First-principles data

Formula  Space group  System  Theory  Remark  Result
Mn3O6W  R-3  -  r2SCAN  not the ground state; doubtful: two programs disagree under PBEsol  reflectance at 589 nm 23.80 %; extinction coefficient at 589 nm 1.089; extinction coefficient at 193 nm 0.917
Sc3Si5  P-62m  -  PBEsol  -  volume 16 Å³ per atom
(001)-oriented cadmium metagermanate surface  C2/c  film thickness 10.5 Å  N12-SX  -  calculated smallest direct gap 3.153 eV
BiPS2Y2  P-4m2  -  HSE06  -  calculated band gap 0.0 eV
Ti4Nb2CN5  C2/m  O substituting for N (site 3 of 3), 1 in 15  r2SCAN  -  substitution energy -1.7 eV
W3Sn  Pm-3n  -  r2SCAN  -  formation energy 0.4 eV per atom
BaGeRhSr  R3m  -  HSEsol+SOC  doubtful  mean Fermi velocity 2.919 10⁵ m/s
PbS2Zn  P3m1  selenium-for-sulfur substitution (Se_S) (site 4 of 4), substitution level 1/16  r2SCAN+D3(BJ)  -  substitution energy 0.0 eV